formula  case  theory  remark  nearest nonbonded approach of adsorbate S to surface H [Å]  largest adsorption-induced change in S-Cl bond length [Å]  largest adsorption-induced change in S-O bond length [Å]
SOCl2 adsorbed on Si(111), with one H on each top Si atom  coverage 0.87 per nm², intact  r2SCAN+rVV10  at best metastable, as a reacted form is lower in r2SCAN+rVV10  2.73  0.006  0.000